Calculated properties

Task: estimate the AM05+U result for CsSmSe2 [R-3m].
Answer: computed VBM–CBM gap 0.00 eV

Q: What does HSE06 hybrid DFT give for CoMgGe [P4/nmm]?
A: The computed VBM–CBM gap is 0.00 eV.

Task: estimate the N12-SX result for SnCdPb2Se2S2 [Pm].
Answer: computed VBM–CBM gap 0.00 eV

Q: What does DFT (PBEsol) give for MgCu2GeS2Se2 [C2]?
A: The computed VBM–CBM gap is 0.43 eV.